Simulation summary

With LDA, we obtain for Ge2O6SnZr [R3m, #160] (at a pressure of 9 GPa) a volume of 13 Å³/atom.
With AM05, we obtain for NbO2SeSr [P4/mmm, #123] (at a pressure of 10 GPa) (remark: doubtful) a density of states within about 0.2 eV of the Fermi level of 0.278 states/eV per atom.